DFT results

At the r²SCAN level, EuC2 (space group I4/mmm) shows a 5d-projected electron count per Eu site in the occupied bands of 1.3, an occupied Eu 5d band center relative to the Fermi level of -4.16 eV, a 4f-projected electron count per Eu site in the occupied bands of 6.7, an occupied Eu 4f band center relative to the Fermi level of -0.32 eV, a 2p-projected electron count per C site in the occupied bands of 3.0 and an occupied C 2p band center relative to the Fermi level of -4.09 eV. At the r2SCAN+U level, VKCs2F6 (space group R-3m, No. 166) shows a 2p-projected electron count per F site in the occupied bands of 5.7 and a normalized first moment of the occupied F 2p projected density of states about the VBM of -4.43 eV. At the r²SCAN level, SnGaCu (space group R-3m, No. 166) shows a 3d-projected electron count per Cu site in the occupied bands of 9.7, an occupied Cu 3d band center relative to the Fermi level of -3.86 eV, a 4s-projected electron count per Ga site in the occupied bands of 1.3, an occupied Ga 4s band center relative to the Fermi level of -6.20 eV, a 4p-projected electron count per Ga site in the occupied bands of 2.1 and an occupied Ga 4p band center relative to the Fermi level of -3.90 eV. At the r2SCAN+rVV10 level, PuLaK2S4 (space group P2/m, No. 10) shows a 3p-projected electron count per K site in the occupied bands of 6.0, a normalized first moment of the occupied K 3p projected density of states about the VBM of -13.97 eV, a 5d-projected electron count per La site in the occupied bands of 1.7, a 4f-projected electron count per La site in the occupied bands of 0.2, a normalized first moment of the occupied La 4f projected density of states about the VBM of -2.13 eV and a 6d-projected electron count per Pu site in the occupied bands of 2.0.